Simulation summary

With DFT (r2SCAN), we obtain for substitutional platinum on the gallium site in gallium monoarsenide (GaAs) (defect charge of -1) (remark: rough, as its electronic state depends on the k-points) a Pt–As interatomic distance (3 closest As neighbours) of 2.41 angstrom and an interatomic distance r(Pt–As) to the 4th closest As atom of 2.43 angstrom.